## LuTaS4 (P2/c)
DFT (PBEsol) results
mean electron mass: 1.24 m_e

## Mg3PBr3 (Pm)
vdW-DF2 results
mean electron mass: 0.26 m_e

## Sn2Pb4SiO8 (I-4m2)
r2SCAN+rVV10 results
mean electron mass: 0.46 m_e

## KLi2LaP2 (P-3m1)
MGGAC results
mean electron mass: 0.88 m_e

## ordered GaTe0.25S0.75 (P3m1)
HSE06+D3(BJ) results
mean electron mass: 0.45 m_e

## LuWN3 (Ama2)
r2SCAN meta-GGA results
mean electron mass: 1.02 m_e

## Cs2NaAlBr5F (I4mm)
DFT-LDA results
mean electron mass: 0.33 m_e

## BaCaO2 (P63/mmc)
r2SCAN meta-GGA results
mean electron mass: 0.71 m_e

## CsTl2NbTe4 (I-42m)
mBEEF results
remark: doubtful
mean electron mass: 1.25 m_e

## Ga4GeAs2Se (I-42m)
HSE06 hybrid DFT results
mean electron mass: 0.06 m_e

## ordered Ba0.75Sr0.25O2 (Immm)
r2SCAN+D3(BJ) results
mean electron mass: 0.60 m_e

## Cd2MgSTe2 (I-4m2)
MGGAC results
mean electron mass: 0.23 m_e

## BaMnZnF6 (P312)
LDA+U results
mean electron mass: 0.51 m_e

## SrCaMgPSb (Cmc21)
DFT-LDA results
mean electron mass: 0.28 m_e

## ZnSiO3 (Amm2)
DFT (PBEsol) results
mean electron mass: 0.41 m_e

## CaBiSbTiO6 (R3)
rev-vdW-DF2+U results
mean electron mass: 1.38 m_e

## ordered CaTe0.25Se0.75 (R-3m)
optB88-vdW results
mean electron mass: 0.37 m_e

## Na2SbO3F (I4mm)
DFT (PBEsol) results
mean electron mass: 0.40 m_e

## CuAl3As2Se2 (P-4m2)
DFT-LDA results
mean electron mass: 0.13 m_e

## AgN2Te (P-1)
rVV10 results
mean electron mass: 0.81 m_e

## Zr2PtS4Se2 (P3m1)
HSE06+D3(BJ) results
mean electron mass: 0.62 m_e

## SnGe2Br6 (C2/m)
rVV10 results
mean electron mass: 0.37 m_e

## Y2SiMoO8 (I-4)
r2SCAN+D3(BJ)-ATM results
mean electron mass: 2.67 m_e

## TiPt2S6 (C2/m)
r2SCAN+D3(BJ) results
remark: doubtful
mean electron mass: 0.52 m_e

## AuSiAs (R3m)
optB88-vdW results
mean electron mass: 0.17 m_e

## SbFeO3 (Pm)
LAK results
remark: not the ground state; doubtful
mean electron mass: 1.97 m_e

## Ba2IrH5 (I4mm)
HSE12s results
remark: doubtful
mean electron mass: 0.86 m_e

## cesium azide (CsN3) (R-3m)
TPSS results
mean electron mass: 0.85 m_e

## AgAl3P2Se2 (P-4m2)
DFT-LDA results
mean electron mass: 0.39 m_e

## ordered Si0.75Ge0.25N (Pm)
DFT-LDA results
mean electron mass: 0.43 m_e

## ordered Sc0.5In0.5N (P4/nmm)
DFT (PBEsol) results
mean electron mass: 0.30 m_e

## MgCdZn4Se4STe (P1)
DFT (PBEsol) results
mean electron mass: 0.11 m_e